Crystal  Space group  Case  Method  Remark  Result
Au₅Sc  P6̄2m  -  r2SCAN+SOC  -  electronic density of states near the Fermi level (within about 0.2 eV) 0.461 states/eV per atom
Ge₃Ni₅  P6₃/mcm  -  SOGGA  -  electronic density of states near the Fermi level (within about 0.4 eV) 0.423 states/eV per atom
Ti3Rh2Pt2  C2/m  -  r²SCAN  -  lattice parameter along the a axis 8.536 Å; unit-cell edge length b 3.891 Å; c-axis length 6.541 Å
AuV₆(101̄0) surface  R3̄  16.1 Å thick layer  HSE06  doubtful: it includes the strain energy of another functional's geometry  γ_surf 2.51 J/m²
Pt₂S₃Se  -  2D form  HISS  -  E_vac − E_CBM 4.36 eV
CuCoNiS4  Imma  neutral Ni-on-S antisite (next to 1 Co, 1 Cu and 2 Ni), 28-atom cell, from the pure elements  LDA  doubtful: it includes the strain energy of another functional's geometry  formation enthalpy 2.59 eV
fluorite-type PtSn₂  -  -  r²SCAN  -  electronic density of states near the Fermi level (within about 0.4 eV) 0.324 states/eV per atom
GeLaNRu₂(1 0 0) surface  Cmcm  7.9 Å thick layer  r²SCAN  -  γ_surf 1.77 J/m²
O₇RuY₃  C222₁  Rh_Ru defect, 1-in-4 replacement  GGA-PBEsol  not the ground state; doubtful: the cells may be in different spin or electronic states, so their differences needn't come from the stated change  total magnetic moment per cell 7 μ_B
Al₃BGaN₅  Cm  -  r²SCAN  -  calculated density 3.982 g/cm³; average nearest-neighbour interatomic distance 1.771 Å; lattice parameter along the a axis 15.67 Å; unit-cell edge length b 3.013 Å; c-axis length 4.247 Å; β angle of the conventional unit cell 105.7 deg
MgNi4Zn  F-43m  neutral Ni-on-Zn antisite, 24-atom cell, from the pure elements  SCAN+rVV10  doubtful: it includes the strain energy of another functional's geometry  formation enthalpy 0.87 eV
Sn2S3  -  neutral Sn vacancy (6-fold site) in a sheet, 30-atom cell  r²SCAN  doubtful  E_vac − E_CBM 4.52 eV
Ta₃W₄  I4/mmm  -  GGA-PBEsol  -  elastic stiffness c33 412.0 GPa; elastic stiffness c44 116.4 GPa; Poisson's ratio (Hill) 0.304; longitudinal wave velocity of the polycrystalline aggregate 4.830 km s⁻¹; isotropic aggregate VS 2.564 km s⁻¹; θD^el 335.7 K
chalcopyrite CdSnP2  I-42d  Rh substituting for Cd, 1 in 8  MACE-MPA-0 (machine-learned potential)  -  substitutional energy 0.05 eV
Rb2ReI6  Fm-3m  (111) surface, 13.0 Å film  HSE06  not the ground state  E_vac − E_CBM 3.93 eV
GeSbTe₃  P2₁/m  2D form, 1L  LDA  -  WF 5.06 eV
Al₃Ca₂MgPt₄  P4̄m2  Cd_Mg defect, 1-in-4 replacement  HSE06  -  substitutional energy 0.76 eV
BaCu₂Si₂Sr  -  (112̄0) slab, ~8 Å thick, outermost Ba replaced by Ca  HSEsol+SOC  doubtful: so small a gap may close between the k-points  calculated bandgap energy 0.08 eV
diplatinum silicide (Pt₂Si)  P31m  Zn_Pt defect (11-fold site), 1-in-18 replacement  rev-vdW-DF2  doubtful: it includes the strain energy of another functional's geometry  substitutional energy 0.31 eV
Fe2PtPdNi2  P4/mmm  (101) surface, 7.7 Å film  HSE12s  doubtful: the run may have ended in a false, metastable or unconverged electronic or spin state  WF 4.41 eV
SbSiV(1 0 0) surface  P4/nmm  5.3 Å thick layer  HSE06  -  net magnetization 0.45 μB per atom
Mo₃NbS₃Se₅  Cm  Te_Se defect (site 3 of 5), 1-in-10 replacement  LDA  doubtful: it includes the strain energy of another functional's geometry  substitutional energy 0.71 eV
GaInN₂  Amm2  V_N[0] defect (site 3 of 5), 32-atom cell, chemical potentials of the pure elements  GGA-PBEsol  -  formation enthalpy 1.46 eV
O₁₂Se₄TeTi  P1̄  -  r²SCAN  -  conduction-band effective mass 1.78 m_e